Computed values

1. CsSi$_3$BP$_4$ (P2$_1$/m, monoclinic): vdW-DF-cx ρ 3.14 g/cm^3, energy relative to the most stable decomposition products 99 meV per atom
2. Ag$_3$TaS$_4$ (P$\bar{4}$3m, cubic): r2SCAN ρ 4.67 g/cm^3, energy relative to the most stable decomposition products -20 meV per atom, cohesive energy E$_c$ 4.12 eV/atom